With r²SCAN + SOC, we obtain for La12Co6Si [Im-3, cubic] an anisotropy constant K of 0.056 MJ/m³ and a magnetic anisotropy energy (MAE) of 0.030 meV per magnetic atom.

Calculations on oxygen-site chlorine (ClO) in Ba2ZnO3 [C2/c, monoclinic] (site 8f at 0.18 0.33 0.87, in the growth that favours it most) with r²SCAN with HSE06 band edges (remark: further charges may be stable) yield a formation energy (charge +1, Fermi level at VBM) of -1.11 eV.

Calculations on C12N2Br2F8 [P21/c] with r²SCAN+rVV10 shifted to the HSE06 gap yield an Abbe coefficient of 5.1.

With r²SCAN with HSE06 band edges, we obtain for zinc-site manganese (MnZn) in BaZn2(PO4)2 [P21/c, monoclinic] (site 4e at 0.43 0.07 0.71, in the growth that favours it most) a formation energy (charge 0, Fermi level at VBM) of 0.14 eV.